Simulation summary

We ran rVV10 on HfTiS4 in C2/m and found that its E$_f$ is -1.55 eV/atom. When FePd2O6 in P-31m is calculated with r2SCAN (remark: doubtful: it includes the strain energy of another functional's geometry), the E$_f$ is -0.66 eV/atom.